Computed values

1. K₂La₂SiC₃O₁₂ [Pm, #6]: PBEsol (remark: doubtful: the cell and its end members may not have kept one structure) ΔE_mix vs. Pmn21 KLaC₂O₆ and Pmn21 KLaSi₂O₆ 44.54 meV atom⁻¹
2. KLaSiCO₆ [Pmn2₁, #31]: PBEsol (remark: doubtful: the cell and its end members may not have kept one structure) ΔE_mix vs. Pmn21 KLaC₂O₆ and Pmn21 KLaSi₂O₆ 10.04 meV atom⁻¹